First-principles data

At the PET-OMAD-S (machine-learned potential) level, Sr2Al3 (Cmcm, orthorhombic) shows a B0 of 31 GPa.
At the PBEsol level, Sc6Ga2O (Fm-3m, cubic) shows a B0 of 87 GPa.
At the MACE-MPA-0 (machine-learned potential) level, Ta2NbCo2Cu (I4/mmm, tetragonal) shows a B0 of 176 GPa.
At the PBEsol level, Y4RuPt3 (P4/mmm, tetragonal) shows a B0 of 125 GPa.
According to PBEsol, HfZrBi (Pnma, orthorhombic) has a B0 of 108 GPa.
At the r2SCAN level, Al3BAs3P (Cm) shows a B0 of 89 GPa.
According to PET-OMat-S (machine-learned potential), AgInSe2 (P3m1, trigonal) has a B0 of 41 GPa. In experiments on AgInSe2 (chalcopyrite, I-42d), the bulk modulus is 42 GPa.
At the r2SCAN level, Hf2Au2In (P4_2/mnm, tetragonal) shows a B0 of 146 GPa.
At the PBEsol level, YScCu2O4 (P-3m1, trigonal) shows a B0 of 136 GPa.
According to PET-OMAD-S (machine-learned potential), Mg2LaInSi (I4mm, tetragonal) has a B0 of 56 GPa.
At the PET-OMat-S+D3(BJ) (machine-learned potential) level, Nb2W2O11 (R-3m, rhombohedral) shows a B0 of 45 GPa.
At the PBEsol level, Hf3Co2Ga4 (P-6, hexagonal) shows a B0 of 153 GPa.
According to r2SCAN, Pb3SSe2 (C2/m, monoclinic) has a B0 of 53 GPa.
At the PBEsol level, AuCu3Al2 (I4_1/amd, tetragonal) shows a B0 of 149 GPa.
At the PET-MAD-S 1.6 (machine-learned potential) level, Ta5TiC5Si (Cm, monoclinic) shows a B0 of 115 GPa.
At the PET-MAD-S 1.6 (machine-learned potential) level, Al3GaS2Se4 (P1) shows a B0 of 33 GPa.
At the r2SCAN level, Al2PAs (I-42d, tetragonal) shows a B0 of 84 GPa.
According to SevenNet-l3i5 (machine-learned potential), V2CoNi5 (I4/mmm, tetragonal) has a B0 of 231 GPa.
At the PBEsol level, CsRbMnI6 (F-43m, cubic) shows a B0 of 13 GPa.
According to PBEsol, Cd2HgO3 (R-3m, rhombohedral) has a B0 of 110 GPa.
At the MACE-MPA-0 (machine-learned potential) level, Sc2CrC2 (C2/m, monoclinic) shows a B0 of 121 GPa.
At the PBEsol level, TiTaWRu (P4mm, tetragonal) shows a B0 of 243 GPa.
According to SevenNet-0 (machine-learned potential), CoCu3Al (I4mm, tetragonal) (remark: doubtful: it relaxed to a cell whose proportions differ from the given one's by over 8%) has a B0 of 148 GPa.
According to PET-OMAD-S (machine-learned potential), CdAl4AsP3S (Pm, monoclinic) has a B0 of 75 GPa.
At the SevenNet-l3i5 (machine-learned potential) level, Mg4Pb4Te3SSe4 (P1, triclinic) shows a B0 of 43 GPa.
According to PBEsol, Rh6SnPb (Cmmm, orthorhombic) (remark: doubtful: it relaxed to a cell whose proportions differ from the given one's by over 8%) has a B0 of 222 GPa.
According to PBEsol, HfSbTe (Immm) has a B0 of 86 GPa.
At the r2SCAN level, AlSb shows a B0 of 56 GPa. As measured, it has a bulk modulus of 57 GPa (zincblende, EDXD).
At the PBEsol level, CuAlSeTe (I212121) shows a B0 of 64 GPa.
At the MACE-MPA-0+D3(BJ) (machine-learned potential) level, ZrSnS4 (P2_1/m, monoclinic) shows a B0 of 45 GPa.
According to PBEsol, Co6PdNi (P3m1) has a B0 of 231 GPa.
At the SevenNet-0 (machine-learned potential) level, Rh5Zn (P4/mmm, tetragonal) shows a B0 of 194 GPa.